According to G0W0@ωB97X-D3(BJ)//ωB97X-D3(BJ), gaseous ZnMe(OMe) (name: methoxo(methyl)zinc) (remark: not checked against measurements) has a negative of the energy of occupied level 2 relative to vacuum, counted from the highest, degenerate levels grouped of 10.0 eV, a negative of the energy of occupied level 3 relative to vacuum, counted from the highest, degenerate levels grouped of 11.1 eV, a negative of the energy of occupied level 4 relative to vacuum, counted from the highest, degenerate levels grouped of 13.8 eV, a negative of the energy of occupied level 5 relative to vacuum, counted from the highest, degenerate levels grouped of 14.0 eV, a negative of the energy of occupied level 6 relative to vacuum, counted from the highest, degenerate levels grouped of 14.2 eV and a negative of the energy of occupied level 7 relative to vacuum, counted from the highest, degenerate levels grouped of 14.9 eV.
According to G0W0@ωB97X-D3(BJ)//ωB97X-D3(BJ), gaseous ZnMeBr (name: bromo(methyl)zinc) (remark: not checked against measurements) has a negative of the energy of occupied level 2 relative to vacuum, counted from the highest, degenerate levels grouped of 10.8 eV, a negative of the energy of occupied level 3 relative to vacuum, counted from the highest, degenerate levels grouped of 12.5 eV, a negative of the energy of occupied level 4 relative to vacuum, counted from the highest, degenerate levels grouped of 14.2 eV, a negative of the energy of occupied level 5 relative to vacuum, counted from the highest, degenerate levels grouped of 17.6 eV, a negative of the energy of occupied level 6 relative to vacuum, counted from the highest, degenerate levels grouped of 17.8 eV and a negative of the energy of occupied level 7 relative to vacuum, counted from the highest, degenerate levels grouped of 22.4 eV.